Computed values

According to LAK on r2SCAN geometries, a Zn atom (bonded to 4 O; 3.14 Å from the defect) at an O vacancy (charge 0; the missing O was bonded to 4 Zn; nearest metals Zn at 1.6 Å, Zn at 1.7 Å, Zn at 1.7 Å, Zn at 2.0 Å and Zn at 3.1 Å) in gallium zinc oxide (amorphous, 1 Ga per 5 Zn) (remark: such values missed their lab check; a learned potential made the glass) has a ⁶⁷Zn quadrupolar coupling constant C_Q of 23.3 MHz.
At the HSE06 on r2SCAN geometries level, a Zn atom (neighbours O at 1.94, 2.03, 2.08, 2.11 and 2.16 Å; nearest metal Zn at 2.68 Å; 2.79 Å from the defect) at interstitial H (charge +1; as a hydroxyl; nearest metals Zn at 2.2 Å, In at 2.5 Å, In at 2.7 Å, Zn at 2.8 Å and Zn at 2.9 Å) in indium zinc oxide (amorphous, 1 In per 2 Zn) (remark: such values missed their lab check; a learned potential made the glass) shows a ⁶⁷Zn quadrupolar coupling constant C_Q of -14.6 MHz and an electric field gradient asymmetry parameter of 0.71.
According to LAK on r2SCAN geometries, a Zn atom (bonded to 4 O; 3.90 Å from the defect) (the higher in coupling of 2 such) at an O vacancy (charge 0; the missing O was bonded to 1 Ga and 3 Zn; nearest metals Zn at 1.4 Å, Zn at 1.8 Å, Zn at 2.1 Å, Ga at 2.2 Å and Ga at 3.5 Å) in gallium zinc oxide (amorphous, 1 Ga per 1 Zn) (remark: such values missed their lab check; a learned potential made the glass) has a ⁶⁷Zn quadrupolar coupling constant C_Q of 27.8 MHz.
According to HSE06 on r2SCAN geometries, a Zn atom (bonded to 4 O; 3.71 Å from the defect) at an O vacancy (charge +2; the missing O was bonded to 1 In and 3 Zn; nearest metals Zn at 2.2 Å, Zn at 2.2 Å, In at 2.6 Å, Zn at 2.6 Å and Zn at 3.5 Å) in indium zinc oxide (amorphous, 1 In per 3 Zn) (remark: such values missed their lab check; a learned potential made the glass) has a ⁶⁷Zn quadrupolar coupling constant C_Q of 26.3 MHz.
At the DFT (r2SCAN) level, a Zn atom (bonded to 4 O; 3.60 Å from the defect) at interstitial H (charge +1; as a hydroxyl; nearest metals Ga at 2.2 Å, Ga at 2.4 Å, Zn at 2.5 Å, Zn at 2.7 Å and Zn at 2.9 Å) in amorphous Ga-Zn oxide (Ga:Zn = 1:2) (remark: such values missed their lab check; a learned potential made the glass) shows a ⁶⁷Zn quadrupolar coupling constant C_Q of 26.8 MHz and an electric field gradient asymmetry parameter of 0.28.